Task: estimate the r²SCAN+U result for LiCr15O16 in Pmmm.
Answer: calculated band gap 0.14 eV

Q: What does HSEsol give for tetragonal silver lead tin telluride Ag4PbSnTe4 in P4mm?
A: The calculated band gap is 0.25 eV.

Q: What does DD-r²SCANH with spin-orbit coupling give for tetragonal WTaHfNaO8 in I-4?
A: The calculated band gap is 5.76 eV.

Task: estimate the r2SCAN result for SrPb2TeO6 in R-3.
Answer: calculated band gap 3.54 eV